Computed values

Task: estimate the BEEF-vdW on rev-vdW-DF2 geometries result for an ordered monolayer of the phosphonic acid C12H27O3P (R-PO(OH)2 → RPO3H* + ½ H2, R = dodecyl) on bare TiN(100) (remark: not checked against measurements; a small difference, which magnifies errors).
Answer: differential reaction energy per molecule from 3.20 to 3.74 molecules/nm² (negative = favorable) -1.6 eV and differential reaction energy per molecule from 3.74 to 4.48 molecules/nm² (negative = favorable) -4.5 eV

Q: What does rev-vdW-DF2 give for the band of the symmetric Ge-Si stretch of SiH2 bonded to two Ge (one mode per cell) at the reacting site after the step SiH2(g) → SiH2* (at neighbouring atoms of two dimers in one row (bare Ge and bare Ge)) on clean Si(001)-2×1 (2.4 nm² cell) (remark: the product may have lower forms)?
A: The mean length of the bonds involved in the stretch is 2.471 Å.

Q: What does ωB97X-D3(BJ) give for gaseous BCl2(NH3) (name: amminedichloroboron)?
A: The central atom–ligand distance d(B–Cl) is 1.808 Å, the B–N separation is 1.608 Å, the θ(Cl–B–Cl) is 118 degrees and the angle between the B–Cl and B–N bonds is 107 degrees.

Task: estimate the HSE06 on r2SCAN geometries result for an H atom (neighbours Zn at 1.73 Å (which has 4 O), Zn at 2.00 Å (4 O); nearest O at 2.56 and 2.62 Å) with the most spin in its sphere at interstitial H (charge 0; as H on metal; nearest metals Zn at 1.7 Å, Zn at 2.0 Å, Ga at 3.0 Å, Ga at 3.1 Å and Ga at 3.1 Å) in amorphous Ga-Zn-O with Ga:Zn = 1:1 (remark: a learned potential made the glass; this form is never the stable one in HSE06).
Answer: isotropic hyperfine coupling a_iso(¹H) 915 MHz, smallest-magnitude principal value of the ¹H hyperfine tensor 913 MHz, principal value of A(¹H) with the second-largest magnitude 915 MHz and ¹H HFCC (largest-magnitude principal component) 916 MHz

Task: estimate the ωB97M-V/C-PCM//B3LYP-D4 result for the F⁻-assisted reaction SiH2(GeH3)-GeH3 + H2O (aq, Si-Ge cleavage, SiGe cluster model) (3 additional explicit water molecules, 1 M etchant, direct pathway without adduct formation) (remark: this method missed its lab check; no saddle was found, so a constrained structure stands in for it).
Answer: relative free energy of the first TS at 25 °C (Si–O formation, Si–Ge rupture and H transfer, separated reactants taken as zero) 80.4 kJ mol⁻¹

Task: estimate the r2SCAN meta-GGA result for the 10 O atoms (those within 4 Å of the defect) at an O vacancy (charge +2; the missing O was bonded to 3 In; nearest metals In at 2.3 Å, In at 2.5 Å, In at 2.7 Å, Ga at 3.2 Å and Ga at 3.6 Å) in amorphous InGaZnO4 of low density (4.75 g/cm³) (remark: not checked against measurements; a learned potential made the glass; without the cell's charged background, about 0.2 eV higher per unit of positive charge).
Answer: mean initial-state O 1s core-level shift (CLS) in binding energy vs. the same atoms without the defect 0.43 eV

Task: estimate the DFT (PBEsol) result for the band of the rock of SiH2 bonded to Si (mixed with the wag of SiH2 bonded to Si; one mode per cell) at the reacting site after the step Si2H6(g) → Si2H5* + H* (at the two atoms of one dimer (bare Si and bare Si)) on clean Si0.75Ge0.25(001)-2×1 (slab model with a cell area of 2.4 nm²) (remark: the product may have lower forms).
Answer: harm. freq. 501 cm^-1

Task: estimate the PBE0-D3(BJ)//ωB97X-D3(BJ) result for the gas-phase dissociative electron attachment e⁻ + tBu-dad → (CH3)3CNCHCHN⁻ + tBu (parent molecule: 1,4-di-tert-butyl-1,4-diazabutadiene) (remark: not checked against measurements).
Answer: thermochemical onset at 0 K 2.11 eV

Q: What does scalar-relativistic Hartree-Fock give for an isolated pair of neutral Mn and Hg atoms (lowest electronic state found, head-on collision, by centre-of-mass energy) (remark: not checked against measurements)?
A: The distance of closest approach at 1 eV is 2.557 Å, the distance of closest approach at 3 eV is 2.155 Å, the distance of closest approach at 10 eV is 1.775 Å, the distance of closest approach at 30 eV is 1.470 Å, the distance of closest approach at 100 eV is 1.146 Å and the distance of closest approach at 300 eV is 0.883 Å.

Task: estimate the r2SCAN with semicore states result for an O atom (bonded to 1 Ga and 2 Zn at 1.86 to 1.94 Å) in amorphous In-Ga-Zn oxide (In:Ga:Zn = 3:1:2) (defect-free, quenched sample 5) (remark: such values missed their lab check; a learned potential made the glass).
Answer: ¹⁷O quadrupolar coupling constant C_Q 5.07 MHz

Task: estimate the ωB97M-V//r2SCAN+rVV10 result for bis(cyclopentadienyl)dimethylhafnium adsorbed on amorphous Al2O3 with 7.2 OH/nm² (1.11 nm² periodic slab model) (remark: not checked against measurements; includes a surface proton's move; one patch of a glass that a learned potential made; the slab has a lower form).
Answer: E_ads of the molecule (negative = bound) -1.10 eV

Task: estimate the optB88-vdW on rev-vdW-DF2 geometries result for an ordered monolayer of the phosphonic acid C12H27O3P (R-PO(OH)2 → RPO3H* + H*, R = dodecyl, H* on a surface anion) on bare wurtzite ZnO(10-10) (2.39 molecules per nm², 2 per cell) (remark: not checked against measurements).
Answer: SAM formation energy per molecule vs the unfunctionalized surface and gas-phase precursor (negative if exothermic) -4.60 eV

Task: estimate the transition-state theory with Eckart tunneling on r2SCAN-D4//ωB97X-D3(BJ) result for the gas-phase abstraction Pt(MeCp)(CH3)3 + OH → Pt(cyclo[C(CH2)CHCHCHCH])(CH3)3 + H2O (remark: not checked against measurements).
Answer: log₁₀[k∞(100 °C)/(cm³ molec⁻¹ s⁻¹)] -9.8, log₁₀[k∞(200 °C)/(cm³ molec⁻¹ s⁻¹)] -10.4, log₁₀[k∞(300 °C)/(cm³ molec⁻¹ s⁻¹)] -10.9 and log₁₀[k∞(400 °C)/(cm³ molec⁻¹ s⁻¹)] -11.2

Task: estimate the HSE06 on r2SCAN geometries result for an O atom (bonded to 1 In, 1 Ga and 1 Zn; 2.98 Å from the defect) at an O vacancy (charge 0; the missing O was bonded to 2 In and 1 Zn; nearest metals In at 2.0 Å, Zn at 2.1 Å, In at 2.6 Å, In at 2.7 Å and Ga at 3.4 Å) in non-crystalline In–Ga–Zn oxide with [In]:[Ga]:[Zn] = 3:1:1 (remark: such values missed their lab check; a learned potential made the glass; it may ionize in a larger cell).
Answer: ¹⁷O quadrupolar coupling constant C_Q -3.08 MHz

Task: estimate the r2SCAN+rVV10//rev-vdW-DF2 result for the reaction Ru(cod)(CO)3(g) + 10 H2(g) → Ru(s) + 3 CO(g) + 8 CH4(g) (cod: 1,5-cyclooctadiene) (remark: this method missed its lab check, putting depositions too far uphill).
Answer: reaction energy (electronic) -6.44 eV, Gibbs reaction energy at 200 °C, all gases at 1 bar each -6.22 eV, Gibbs reaction energy at 300 °C, all gases at 1 bar each -6.42 eV and Gibbs reaction energy at 400 °C, all gases at 1 bar each -6.58 eV

Task: estimate the r2SCAN meta-GGA result for gadolinium-doped ZrO2 in the polar Pca2_1 phase, Gd on 6.25% of cation sites with compensating V_O on 1.56% of O sites ((001) film with εxx = εyy = +1% in the film plane, one Zr30Gd2O63 SQS supercell, homogeneous reversal, former spacer layers carrying the polarization afterwards and former polar layers acting as spacers) (remark: the same calculation in r2SCAN+rVV10 missed its lab check; real films switch at far lower fields).
Answer: forward-switching intrinsic Ec, from the steepest gradient of the energy–polarization path 5.7 MV/cm and Ec,int from the path's maximum slope, backward direction 6.1 MV/cm